Simulation summary

## CoPtSi in P63/mmc
SevenNet-l3i5 (machine-learned potential) results
E_form: -0.47 eV per atom

## FePt6Ag in I4/mmm
MACE-MPA-0 (machine-learned potential) results
E_form: -0.06 eV per atom

## CsTcF6 in R-3m
LDA results
E_form: -2.64 eV per atom

## Ga5NPAs3 in Cm
r²SCAN results
E_form: -0.38 eV per atom

## Sr2ReRhO6 in R-3
r²SCAN results
E_form: -2.16 eV per atom

## C8H5ClP4 in P-1
r²SCAN+D4 results
E_form: 0.17 eV per atom

## ordered Ge0.5Si3.5C in Cm
PET-OMat-S (machine-learned potential) results
E_form: 0.23 eV per atom

## B11 TiAu
optB86b-vdW results
remark: doubtful: it includes the strain energy of another functional's geometry
E_form: -0.46 eV per atom

## RhCoAl in Fmmm
GGA-PBEsol results
E_form: -0.08 eV per atom

## Ni2AgIn4 in R-3m
HSE results
E_form: -0.09 eV per atom

## V3SnC in Cmcm
GGA-PBEsol results
E_form: -0.36 eV per atom

## Ti5Ir3Ga2 in P3m1
HSE results
remark: doubtful: it includes the strain energy of another functional's geometry
E_form: -0.40 eV per atom